We ran DFT-PBEsol on CsSi (Cmcm) (remark: doubtful) and found that its density of states N(E) averaged over approximately EF ± 0.4 eV is 0.497 states/eV per atom. We ran LAK on a neutral Pd-on-Ge antisite in SrPd2Ge2 (I4/mmm) (25-atom cell) and found that its density of states N(E) averaged over approximately EF ± 0.4 eV is 0.505 states/eV per atom. We ran DFT-PBEsol on Sn substituting for Al in Al2Cu (P-3m1) (1 in 18) and found that its density of states N(E) averaged over approximately EF ± 0.4 eV is 0.263 states/eV per atom. When ordered Sn₀.₅Ge₀.₂₅Si₀.₂₅ (P3m1) is calculated with PBE+D3, the density of states N(E) averaged over approximately EF ± 0.4 eV is 0.149 states/eV per atom. When CoGeNi₂Si₂Ti₃ (Pm) is calculated with DFT-PBEsol, the density of states N(E) averaged over approximately EF ± 0.4 eV is 0.731 states/eV per atom and the ΔH_mix relative to Ti₃Co₃GeSi₂ (P6̄) and Ti₃Ni₃GeSi₂ (P6̄) is 4.192 meV per atom. We ran DFT-PBE on the CoGe₂Ni (1 0 0) surface (Pmn2₁) (3.4-Å-thick slab) and found that its density of states N(E) averaged over approximately EF ± 0.4 eV is 0.802 states/eV per atom. We ran DFT (r2SCAN) on W3MoSi8 (Cmmm) and found that its density of states N(E) averaged over approximately EF ± 0.4 eV is 0.090 states/eV per atom. When Pb_Ga in AlAsBiGa (R3m) (site fraction 1/7) is calculated with DFT-PBE, the density of states N(E) averaged over approximately EF ± 0.4 eV is 0.156 states/eV per atom.